O vacancy with added H near the interface of amorphous Al2O3 on SnO(001), at a depth of 2.7 Å in the SnO from interface 1 by HSE06+D3(BJ) (remark: one site in one model; the passivant doesn't stay bonded at the defect; this method missed its lab check) => one third of the trace of the 119Sn hyperfine tensor A, atom with the most spin, charge state +2 182.5 MHz